With r2SCAN+rVV10, we obtain for the reaction H2O(g) + Cl* → OH* + HCl(g) (exchange with a surface group; the molecule's H atom bonds to the surface group's Cl atom, and the rest of the molecule stays on the surface) at a surface In atom on otherwise H-covered InN(0001) (H on three top atoms in four, a neighbouring In bears H, 1.30 nm² cell) (remark: not checked against measurements; no saddle was found) an activation energy from the adsorbed state of 2.04 eV.

With RPBE//r2SCAN+rVV10, we obtain for the etch step (*Si)3SiBr + HCl(g) → (*Si)2SiBrCl + *SiH (HCl breaking the Si-Si back bond) on Br/Si(111) at a coverage of one Br on every top-layer Si atom (1.15 nm² cell) (remark: r2SCAN+rVV10 missed its lab check on barriers) an activation energy from the adsorbed state of 4.23 eV, a transition-state energy relative to the separated reactants of 4.27 eV, an E$_a$ (reverse) of 1.45 eV and an overall forward barrier (maximum energy rise between any two states in reaction order) of 4.27 eV.

Calculations on the reaction O-NbF4* + H2O → O-NbF3(OH)* + HF (co-reactant's ligand exchange; following O-H* + NbF5 → O-NbF4* + HF; the grafted Nb is bonded to one O and one OH of the surface) on α-cristobalite SiO2(101) with 4.9 single silanols per nm² (1.63 nm² cell) with HSE06-D3(BJ)//r2SCAN+rVV10 with a CCSD(T) cluster correction (remark: r2SCAN+rVV10 missed its lab check on barriers) yield an activation energy from the adsorbed state of 0.89 eV, a transition-state energy relative to the separated reactants of 0.04 eV, an activation barrier for the reverse reaction, starting from the adsorbed products of 0.03 eV and a largest energy rise from any state to any later state along the reaction coordinate, including product desorption of 1.22 eV.

Calculations on the reaction Si-N + HCl → Si-Cl + H-N of one molecule with one Si-N bond in a-Si$_4$O$_5$N$_2$ (at one 1.62 Å bond picked for a low transition state, with the attacked Si bonded to 4 N, and the leaving N to 2 Si at an angle of 142° to the bond) with r2SCAN on r2SCAN+rVV10 geometries (remark: barely checked against measurements; a learned potential made the glass; probably about 0.2 eV too low, to judge by coupled cluster on molecules; next to no barrier is left with zero-point energy; the attacked bond doesn't fully break) yield an E$_{TS}$ − E(lowest state of the molecule beside the bond) of 0.05 eV.

Calculations on the etch step *RuF2 + *F → RuF3(g) (the Ru is an adatom, and takes F from the terrace) on RuAl(110) with 4.0 F per nm² on its terrace (1.00 nm² cell) with RPBE//r2SCAN+rVV10 (remark: not checked against measurements; a higher saddle may lie on the way; its electronic state is in doubt; r2SCAN+rVV10's magnetism here may be an artefact) yield an energy barrier of 0.91 eV and a reverse activation barrier relative to the adsorbed products of 0.12 eV.

Calculations on the etch step CH3Cl(g) → CH3 (on 1 O) + Cl (on 1 Al), with the surface's O-Al and O-Al formed, and O-Al parted (CH3Cl breaking its C-Cl bond) on bare a-Al$_2$O$_3$ (1.11 nm² cell) with RPBE//r2SCAN+rVV10 (remark: not checked against measurements; one patch of a glass that a learned potential made) yield an activation energy from the adsorbed state of 0.93 eV, a transition-state energy relative to the separated reactants of 0.68 eV and an E$_a$ (reverse) of 1.53 eV.

With HSE06-D3(BJ)//r2SCAN+rVV10 with a CCSD(T) cluster correction, we obtain for the etch step (*N)2(*NH)SiCl + HCl(g) + H2O(g) → (*N)2SiCl2···*NH2 + H2O(g) (HCl adding across the Si-N back bond (to *NH), with H2O as the proton's relay) on β-Si3N4(0001) with 6.0 Cl and 6.0 NH per nm² (1.50 nm² cell) (remark: r2SCAN+rVV10 missed its lab check on barriers; a higher saddle may lie on the way; a lower path may exist) an activation energy from the adsorbed state of 2.20 eV, a transition-state energy relative to the separated reactants of 1.71 eV, a reverse activation barrier measured from an intermediate state of 0.57 eV and an overall activation barrier including desorption (largest uphill energy difference from any state to a later one) of 2.37 eV.

Calculations on the reaction As(CH3)3(g) → As(CH3)2* + CH3* (dissociative adsorption; As(CH3)2 goes to the P atom and CH3 to the In atom) at two bonded surface atoms (bare In and bare P) on adsorbate-free InP(110) (1.47 nm² cell) with HSE06-D3(BJ)//r2SCAN+rVV10 (remark: r2SCAN+rVV10 missed its lab check on barriers; a higher saddle may lie on the way; a lower path may exist) yield an activation energy from the adsorbed state of 2.74 eV, a transition-state energy relative to the separated reactants of 1.37 eV and an E$_a$ (reverse) of 2.67 eV.

With RPBE//r2SCAN+rVV10, we obtain for the reaction CoCp(CO)2 → Co(C5H5)(CO)* + CO* (dissociative adsorption) on uncovered Al(111) surface (1.10 nm² cell) (remark: r2SCAN+rVV10 missed its lab check on barriers; a higher saddle may lie on the way) an activation energy from the adsorbed state of 0.93 eV, a transition-state energy relative to the separated reactants of 0.86 eV and an energy barrier of the reverse step of 0.31 eV.

With r2SCAN+rVV10, we obtain for the reaction Al-O + CH3OH → Al-OCH3 + H-O of one molecule with one Al-O bond in a-LaAlO$_3$ (at one 1.72 Å bond picked for a low transition state, with the attacked Al bonded to 4 O, and the leaving O to 1 Al and 2 La at angles of 103° and 143° to the bond) (remark: barely checked against measurements; a learned potential made the glass; other bonds change too; probably about 0.2 eV too low, to judge by coupled cluster on molecules; the search is unsure in glasses with a metal; includes the molecule's move from another atom, where it may react more easily; the attacked bond doesn't fully break; a higher saddle may lie on the way) an E$_{TS}$ − E(lowest state of the molecule beside the bond) of 0.54 eV.

With rev-vdW-DF2 on r2SCAN+rVV10 geometries, we obtain for the reaction Zn-O + H2 → Zn-H + H-O of one molecule with one Zn-O bond in a-ZnSnO$_3$ (at one 2.07 Å bond picked as typical, with the attacked Zn bonded to 4 O, and the leaving O to 3 Zn and 1 Sn at angles of 80°, 109° and 125° to the bond) (remark: barely checked against measurements; a learned potential made the glass; other bonds change too; probably about 0.2 eV too low, to judge by coupled cluster on molecules; the search is unsure in glasses with a metal; reducing the cations instead may be far more favourable; includes the molecule's move from another atom, where it may react more easily; a higher saddle may lie on the way) an E$_{TS}$ − E(lowest state of the molecule beside the bond) of 1.16 eV.

With RPBE//r2SCAN+rVV10, we obtain for the reaction O-H* + AlCl3 → O-AlCl2* + HCl (first ligand exchange) on hydroxylated wurtzite ZnO(10$\bar{1}$0) with 3.0 terminal OH, 3.0 bridging OH and 3.0 H$_2$O per nm² (1.34 nm² cell) (remark: r2SCAN+rVV10 missed its lab check on barriers; other bonds change too) an energy barrier measured from an intermediate of 0.71 eV, a transition-state energy relative to the separated reactants of -0.75 eV, an activation energy of the reverse reaction starting from an intermediate of 0.57 eV and an overall barrier height, largest energy difference between any state and a later, higher one, counting desorption of 0.71 eV.

Calculations on the reaction Ga(CH3)3(g) → Ga(CH3)2* + CH3* (dissociative adsorption; Ga(CH3)2 goes to the Ge rest atom and CH3 to the Ge adatom) at an adatom and the nearest rest atom (bare Ge and bare Ge) on clean Ge(111)-2×2 with adatoms (1.66 nm² cell) with RPBE//r2SCAN+rVV10 (remark: r2SCAN+rVV10 missed its lab check on barriers) yield an activation energy from the adsorbed state of 0.45 eV, a transition-state energy relative to the separated reactants of 0.53 eV, an energy barrier of the reverse step of 1.02 eV and a max(E$_j$ − E$_i$) over all states i and later states j of the reaction path of 0.53 eV.

With RPBE//r2SCAN+rVV10, we obtain for the ligand transfer F* + BCl3 → Cl* + BFCl2, which hands Cl to a top Ga atom (originally bonded to 3 F and 2 O) on fluorinated (010)-oriented beta-phase Ga$_2$O$_3$, fluorine areal density 11.6×10¹⁴ cm⁻² (1.37 nm² cell) (remark: r2SCAN+rVV10 missed its lab check on barriers; no saddle was found; the ligand ends on another atom; the surface is metastable, as it has a lower form) an activation energy from the adsorbed state of -0.55 eV.

Calculations on the etch step *TaOCl2 + *Cl → TaOCl3(g) (the Ta is an adatom, and takes Cl from the terrace) on Ta(110) with 3.3 Cl/nm² on the terrace (1.23 nm² cell) with RPBE//r2SCAN+rVV10 (remark: not checked against measurements) yield an energy barrier of 0.67 eV, an activation energy of the reverse reaction, measured from an intermediate of 0.08 eV and a maximum energy climb along the path through desorption, from any state to a later one of 2.31 eV.

With RPBE//r2SCAN+rVV10, we obtain for the etch step (*Ge)(*GeH)(*Si)Si(OH) + H2O(g) + H2O(g) → (*Ge)(*Si)Si(OH)2 + *GeH2 + H2O(g) (H2O breaking the Si-Ge dimer bond, with a second H2O as the proton's relay) on Si0.5Ge0.5(100)-(2×1), with one H on each dimer atom (at the Si that starts bonded to O at 1.66, Si at 2.36, Ge at 2.40 and Ge at 2.46 Å, whose 2.46 Å bond breaks, 1.22 nm² cell) (remark: r2SCAN+rVV10 missed its lab check on barriers; one random arrangement of the alloy; the saddle may be that of another motion) an activation energy from the adsorbed state of 1.39 eV, a transition-state energy relative to the separated reactants of 1.02 eV and an E$_a$,rev (from adsorbed products) of 1.38 eV.

With HSE06-D3(BJ)//r2SCAN+rVV10, we obtain for the reaction PH2C(CH3)3(g) → PHC(CH3)3* + H* (dissociative adsorption; PHC(CH3)3 goes to the Ga atom and H to the As atom) at the two atoms of one dimer (bare Ga and bare As) on clean GaAs(001)-c(4×4)α (the dimer is the middle one of its block, 1.28 nm² cell) (remark: r2SCAN+rVV10 missed its lab check on barriers) an activation energy from the adsorbed state of 1.58 eV, a transition-state energy relative to the separated reactants of 0.05 eV and an energy barrier of the reverse step of 0.92 eV.

With rev-vdW-DF2//r2SCAN+rVV10, we obtain for the ligand transfer F* + AlCl(CH3)2 → Cl* + AlF(CH3)2, which hands Cl to a top La atom (originally bonded to 9 F; already with 1 Cl in place of as many F) on LaF$_3$ (0001) surface (1.33 nm² cell) (remark: r2SCAN+rVV10 missed its lab check on barriers; a higher saddle may lie on the way; a lower path may exist; other bonds change too; the products lie above the transition state; the saddle covers only part of the step; the saddle may be that of another motion) an activation energy from the adsorbed state of 0.32 eV and a transition-state energy relative to the separated reactants of -1.25 eV.

Calculations on the reaction TiCl4 → TiCl3* + Cl* (dissociative adsorption) on uncovered Ag(111) surface (1.15 nm² cell) with r2SCAN+rVV10 (remark: this method missed its lab check on barriers; a structure isn't fully relaxed) yield an activation energy from the adsorbed state of 0.40 eV, a transition-state energy relative to the separated reactants of -0.49 eV, an energy barrier of the reverse step of 0.09 eV and a max(E$_j$ − E$_i$) over all states i and later states j of the reaction path of 0.40 eV.

Calculations on the reaction O-H* + TiCl4 → O-TiCl3* + HCl (first ligand exchange) on hydroxylated monoclinic ZrO2(-111), with 2.3 terminal OH, 2.3 bridging OH and 2.3 H2O per nm² (1.33 nm² cell) with rev-vdW-DF2//r2SCAN+rVV10 (remark: r2SCAN+rVV10 missed its lab check on barriers; a lower path may exist; other bonds change too) yield an activation energy from the adsorbed state of 0.82 eV, a transition-state energy relative to the separated reactants of -0.94 eV, a backward barrier from an intermediate of 0.86 eV and a largest energy rise from any state to any later state along the reaction coordinate, including product desorption of 0.82 eV.

Calculations on the reaction O-H* + O-HfCl3* → (O)2HfCl2* + HCl (later ligand exchange; following O-H* + HfCl4 → O-HfCl3* + HCl; the grafted Hf is bonded to one O and one OH of the surface) on amorphous HfO2 with 6.7 OH per nm² (1.19 nm² cell) with RPBE//r2SCAN+rVV10 (remark: r2SCAN+rVV10 missed its lab check on barriers; a higher saddle may lie on the way; may be largely strain; one patch of a glass that a learned potential made) yield an activation energy E$_a$ of 1.15 eV, an E$_a$,rev (from adsorbed products) of 0.23 eV and an overall barrier height, largest energy difference between any state and a later, higher one, counting desorption of 1.15 eV.

Calculations on the ligand transfer F* + Si(CH3)3(NMe2) → NMe2* + SiF(CH3)3, which hands NMe2 to a top Zn atom (originally bonded to 5 F) on ZnF$_2$ (110) surface (1.65 nm² cell) with RPBE//r2SCAN+rVV10 (remark: r2SCAN+rVV10 missed its lab check on barriers; a lower path may exist) yield an activation energy from the adsorbed state of 1.56 eV, a transition-state energy relative to the separated reactants of 1.73 eV, a reverse activation barrier relative to the adsorbed products of 0.62 eV and a maximum energy climb along the path through desorption, from any state to a later one of 1.73 eV.

With rev-vdW-DF2//r2SCAN+rVV10, we obtain for the etch step Br2(g) → Br (on 1 Ge) + Br (on 1 O) (Br2 breaking its Br-Br bond) on clean rutile-type GeO$_2$(110) (1.07 nm² cell) (remark: not checked against measurements; may be too low, as electrons may enter the slab's coarsely sampled conduction band; sensitive to the slab's thickness) an activation energy from the adsorbed state of 1.07 eV, a transition-state energy relative to the separated reactants of 0.37 eV, an E$_a$ (reverse) of 0.68 eV and an overall forward barrier (maximum energy rise between any two states in reaction order) of 1.07 eV.

Calculations on the ligand transfer Cl* + Zn(C2H5)2 → C2H5* + ZnCl(C2H5), which hands C2H5 to a top Mg atom (originally bonded to 5 Cl) on MgCl2(10-14) (1.56 nm² cell) with RPBE//r2SCAN+rVV10 (remark: r2SCAN+rVV10 missed its lab check on barriers; a lower path may exist; the saddle may be that of another motion) yield an activation energy from the adsorbed state of 1.34 eV, a transition-state energy relative to the separated reactants of 1.77 eV and a reverse activation barrier relative to the adsorbed products of 0.09 eV.

With rev-vdW-DF2 on r2SCAN+rVV10 geometries, we obtain for the reaction Si-O + H2O → Si-OH + H-O of one molecule with one Si-O bond in amorphous TiSi2O6 (at the bond with the lowest transition state found) (remark: barely checked against measurements; a learned potential made the glass; probably about 0.2 eV too low, to judge by coupled cluster on molecules; the search is unsure in glasses with a metal; the attacked bond doesn't fully break; includes the molecule's move from another atom, where it may react more easily) an E$_{TS}$ − E(lowest state of the molecule beside the bond) of 0.80 eV.

With RPBE//r2SCAN+rVV10, we obtain for the reaction H2O(g) → OH* + H* (dissociative adsorption) at the two atoms of one dimer (bare As and bare As) on clean InAs(001)-β2(2×4) (the dimer is a top one, 2.96 nm² cell) (remark: r2SCAN+rVV10 missed its lab check on barriers; a higher saddle may lie on the way; the adsorbed state is at another site) an activation energy from the adsorbed state of 2.35 eV.

With ωB97M-V//r2SCAN+rVV10, we obtain for the reaction PH3(g) → PH2* + H* (dissociative adsorption) at two neighbouring top atoms (bare C and bare C) on otherwise H-covered 4H-SiC(000-1) (0.98 nm² cell) (remark: r2SCAN+rVV10 missed its lab check on barriers; a spin crossing wasn't calculated) an activation energy from the adsorbed state of 0.10 eV, a transition-state energy relative to the separated reactants of -1.83 eV and an energy barrier of the reverse step of 2.59 eV.

With r2SCAN+rVV10, we obtain for the reaction Si-O + CH3OH → Si-OCH3 + H-O of one molecule with one Si-O bond in a-HfSiO$_4$ (at one 1.6 Å bond picked for a low transition state, with the attacked Si bonded to 4 O, and the leaving O to 1 Si and 1 Hf at an angle of 151° to the bond) (remark: barely checked against measurements; a learned potential made the glass; other bonds change too; probably about 0.2 eV too low, to judge by coupled cluster on molecules; the search is unsure in glasses with a metal; includes the molecule's move from another atom, where it may react more easily; the attacked bond doesn't fully break) an E$_{TS}$ − E(lowest state of the molecule beside the bond) of 1.41 eV.

Calculations on the reaction N-AlMe(OiPr)* + N2H4 → N-Al(OiPr)(NHNH2)* + CH4 (co-reactant's ligand exchange; following N-H* + AlMe2(OiPr) → N-AlMe(OiPr)* + CH4; the grafted Al is bonded to one N and one NH2 of the surface) on AlN(10$\bar{1}$0), outermost Al atoms each bonded to one NH$_2$, outermost N atoms each bonded to one H (0.93 nm² cell) with RPBE//r2SCAN+rVV10 (remark: r2SCAN+rVV10 missed its lab check on barriers; a higher saddle may lie on the way; a lower path may exist) yield an activation energy from the adsorbed state of 1.68 eV, a transition-state energy relative to the separated reactants of 1.72 eV, an E$_a$,rev (from adsorbed products) of 2.47 eV and an overall barrier height, largest energy difference between any state and a later, higher one, counting desorption of 1.72 eV.

With HSE06-D3(BJ)//r2SCAN+rVV10, we obtain for the ligand transfer F* + Al(C2H5)3 → C2H5* + AlF(C2H5)2, which hands C2H5 to a top Sc atom (originally bonded to 5 F) on five-coordinate site of ScF$_3$(100) (1.62 nm² cell) (remark: r2SCAN+rVV10 missed its lab check on barriers; no saddle was found; the product has a lower form) an activation energy from the adsorbed state of 3.31 eV.

Calculations on the ligand transfer F* + SnCl4 → Cl* + SnFCl3, which hands Cl to a top In atom (originally bonded to 3 O and 3 F) on fluorinated bixbyite In2O3(111), with 3.4 F per nm² (1.78 nm² cell) with ωB97M-V//r2SCAN+rVV10 (remark: r2SCAN+rVV10 missed its lab check on barriers; a higher saddle may lie on the way; the barrier may be largely the molecule's release from another site; the reagent may bind far more strongly at the surface's O) yield an activation energy from the adsorbed state of 1.35 eV and a maximum energy climb along the path through desorption, from any state to a later one of 1.89 eV.

Calculations on the reaction AsH3(g) → AsH2* + H* (dissociative adsorption; AsH2 goes to the Ge atom and H to the Sn atom) at the two atoms of one dimer (bare Ge and bare Sn) on otherwise H-passivated Ge(001)-2×1 surface (2.56 nm² cell) with HSE06-D3(BJ)//r2SCAN+rVV10 (remark: r2SCAN+rVV10 missed its lab check on barriers; a lower path may exist) yield an activation energy from the adsorbed state of 0.92 eV, a transition-state energy relative to the separated reactants of -0.03 eV and an energy barrier of the reverse step of 1.62 eV.